DFT results

Compound	Case	Method	Remark	Relaxation of the metal-layer spacing d_1,2 compared with the bulk crystal (first layer on the side with the higher vacuum energy level) [%]	Relaxation of the metal-layer spacing d_2,3 compared with the bulk crystal (first layer on the side with the higher vacuum energy level) [%]	Relaxation of the metal-layer spacing d_3,4 compared with the bulk crystal (first layer on the side with the higher vacuum energy level) [%]	Relaxation of the metal-layer spacing d_4,5 compared with the bulk crystal (first layer on the side with the higher vacuum energy level) [%]	Relaxation of the metal-layer spacing d_5,6 compared with the bulk crystal (first layer on the side with the higher vacuum energy level) [%]
slab model of the cubic HfO2 (100) surface (Fm-3m, free-standing, 6 cation layers)	each surface carrying 2 added H2O per 25 Å²	r²SCAN+rVV10	not checked against measurements; the film left that phase as it relaxed, and what it became depends on the search; sensitive to the arrangement of H	3.4	3.6	3.7	3.7	4.3